First-principles data

crystal, space group, case, method, remark, result, experiment
TaWMo, I4mm, "(100) surface, 7.9 Å film", r2SCAN+rVV10, -, vacuum work function 4.16 eV, -
PbSnSe3 (lead tin selenide), R3m, "nanosheet, 1 layer", rev-vdW-DF2, doubtful, vacuum work function 5.95 eV, -
Al8Te2Se3S3, Cm, "nanosheet, 1 layer", vdW-DF-C09, doubtful, ionization energy 5.15 eV, -
ZnInAlO4, R3m, "neutral Al vacancy, 49-atom cell", r2SCAN, -, total spin moment m_s of the cell 3 μB; largest atomic spin magnetic moment 0.431 μB, -
Sr2OS(11-20), R-3m, 3.9 Å film, PBE0@PBE, -, ionization energy 5.34 eV, -
GeSiO4(001), C2, 12.7 Å film, PBEsol, -, average distance from each atom to its closest neighbor 1.658 Å; slab thickness between the outermost nuclei 12.61 Å; min. internuclear distance 1.628 Å, -
Mg3S2Se, P31m, -, PBEsol, -, unit-cell edge length a 7.082 Å; lattice parameter c 6.538 Å; volumetric mass density 2.526 g/cm3; average distance from each atom to its closest neighbor 2.462 Å; mean nearest-neighbour (NN) distance of selenium for a coordination number of 4 2.553 Å, -
intermetallic TiTaRu2(110), P4/mmm, 8.8 Å film, PBE, -, surface formation energy 2.23 J/m², -
Si5C2Ge3, Cm, -, MACE-MPA-0 (machine-learned potential), -, cell volume per atom 16.2 Å³ per atom, -
Al4Te2SeS, Pm, "P dopant on a S site (P_S), 1 in 4", PBE, -, substitution energy E_sub 1.74 eV, -
CoNiB (cobalt nickel boride), Ima2, "neutral O interstitial (O_i), 24-atom cell", PBEsol, -, density of states within about 0.4 eV of the Fermi energy 0.850 states/eV per atom; spin polarization near the Fermi level -9.55 %; total spin moment m_s of the cell 1.827 μB; largest atomic spin magnetic moment 0.301 μB, -
Bi3InS3Se3, Cm, "P substituting for Se (next to 6 Bi), 1 in 9", HSE06, -, theoretical largest E_g near the Fermi energy 1.056 eV; theoretical gap between the highest occupied and lowest unoccupied levels 0.000 eV, -
TaWS2Se2, P3m1, "I dopant on a Se site (I_Se) (next to 3 W), 1 in 8", r2SCAN, "doubtful: the cells may differ in a second way, such as a distortion that only some of them made, so their differences needn't come from the stated change", density of states within about 0.4 eV of the Fermi energy 0.355 states/eV per atom, -
intermetallic ThCo2Sn2(100), P4/nmm, 4.4 Å film, PBEsol, -, surface formation energy 1.08 J/m², -
Mg4S3Te, Pm, -, r2SCAN+D3(BJ), -, cell volume per atom 24.6 Å³ per atom, -
BaSr3, Fm-3m, -, PET-MAD-S 1.6 (machine-learned potential), -, "G_VRH 4.31 GPa; Young's modulus (Voigt–Reuss–Hill average) 11.43 GPa; mixing enthalpy (reference states: Sr and Ba, both in space group Im-3m) -1.618 meV per atom; VRH Poisson's ratio 0.327", -
SrLaPd4As4, C2/m, "(010) surface, 6.5 Å film", PET-OMat-S (machine-learned potential), -, surface formation energy 0.76 J/m², -
InAlN2, I-42d, "(110) surface, 8.4 Å film", PBE0@PBE, -, theoretical band gap 2.58 eV, "Al0.5In0.5N (alloy, wurtzite, P63mc): optical gap = 2.56 eV (film, sputtered on sapphire, degenerate n-type 10^20-10^21 cm-3, Burstein-Moss shifted)"
MgPbSeTe, R3m, -, PBE, -, elastic stiffness constant C13 32.15 GPa; elastic stiffness constant C33 70.45 GPa; elastic stiffness constant C44 27.11 GPa; VRH Poisson's ratio 0.281; polycrystalline longitudinal sound velocity 3.442 km/s; S-wave velocity of the polycrystalline material 1.899 km/s, -
copper diphosphide (CuP2), P2_1/c, "(001) facet, 10.3 Å film", PBEsol, -, average distance from each atom to its closest neighbor 2.210 Å; slab thickness between the outermost nuclei 9.187 Å; min. internuclear distance 2.166 Å, -
ScBiSSeTe, -, nanosheet, PBEsol, doubtful, electron affinity (EA) 4.96 eV, -
bcc tungsten(110), -, 6.7 Å film, PW91, -, density of states within about 0.2 eV of the Fermi energy 0.892 states/eV per atom, -
intermetallic La3In4Ga, I4/mcm, -, PBEsol, -, cell volume per atom 27.5 Å³ per atom, -
InAlGa2S6, Cm, "(010) surface, 3.7 Å film", PW91, -, electron affinity (EA) 3.94 eV, -